First-principles data

At the DFT (PBE) level, a neutral Al vacancy (site 5 of 5) in InAl5N6 [Cm] (36-atom cell) (remark: doubtful) shows a maximum local spin moment of 0.427 μ_B.
At the DFT (r2SCAN) level, a (010)-oriented monoclinic Ti2CN surface [C2/m, monoclinic] (7.5 Å film) shows a surface energy of 3.40 J/m².
According to vdW-DF-cx, a (001)-oriented orthorhombic Ta2NbGe6 surface [C222, orthorhombic] (13.5 Å film) (remark: doubtful: it includes the strain energy of another functional's geometry) has a surface energy of 2.09 J/m².
According to PBE+D3, trigonal ordered Ge0.5SiSn0.5C [P3m1, trigonal] has a D(E) averaged from about 0.2 eV below to about 0.2 eV above EF of 0.124 states/eV per atom.